## rock-salt RbBr (Fm-3m)
r2SCAN+D3 results
TO phonon at Γ: 93.5 cm⁻¹
measured: zone-centre TO phonon = 89.7 cm⁻¹

## rock-salt TiN (Fm-3m)
PBE+D3 results
TO phonon at Γ: 538 cm⁻¹

## rutile manganese(II) fluoride
HSE06+D3 results
remark: D3 may have made this false; the highest polar mode's
TO phonon at Γ: 366 cm⁻¹

## Ruddlesden-Popper Sr2TiO4 (I4/mmm)
r2SCANh results
remark: the highest polar mode's
TO phonon at Γ: 552 cm⁻¹

## wulfenite (PbMoO4) (I41/a)
BLYP results
remark: the highest polar mode's
TO phonon at Γ: 731 cm⁻¹

## zircon-type scandium phosphate (I4_1/amd)
HSEsol results
remark: the highest polar mode's
TO phonon at Γ: 1108 cm⁻¹

## tetragonal bismuth oxide iodide
r2SCAN+D3 results
remark: the highest polar mode's
TO phonon at Γ: 449 cm⁻¹

## zinc blende gallium arsenide (F-43m)
DFT-LDA results
TO phonon at Γ: 269 cm⁻¹
measured: zone-centre TO phonon = 268.2 cm⁻¹ (zincblende, 296 K, infrared reflection or Raman)

## calcite-type iron borate
r2SCAN meta-GGA results
remark: the highest polar mode's
TO phonon at Γ: 1198 cm⁻¹

## cubic thallium(I) iodide
BLYP results
remark: negative for an imaginary frequency, so the structure is unstable in this method
TO phonon at Γ: -25.8 cm⁻¹
measured: zone-centre TO phonon = 52 cm⁻¹ (CsCl type)

## frankdicksonite (barium fluoride)
r2SCANh results
TO phonon at Γ: 187 cm⁻¹
measured: zone-centre TO phonon = 184 cm⁻¹ (infrared absorption)

## spinel zinc thiochromite
HSE06+D3 results
remark: D3 may have made this false; the highest polar mode's
TO phonon at Γ: 391 cm⁻¹

## SiP2O7 (Pa-3)
PBE+D3 results
remark: the highest polar mode's
TO phonon at Γ: 1181 cm⁻¹

## NiO (Fm-3m)
PBE+U results
TO phonon at Γ: 349 cm⁻¹
measured: zone-centre TO phonon = 400 cm⁻¹ (298 K, green NiO, infrared)

## matlockite-type bismuth chloride oxide
PBE0 results
remark: the highest polar mode's
TO phonon at Γ: 508 cm⁻¹

## strontiofluorite (strontium fluoride)
RPBE results
TO phonon at Γ: 171 cm⁻¹
measured: zone-centre TO phonon = 213 cm⁻¹ (300 K)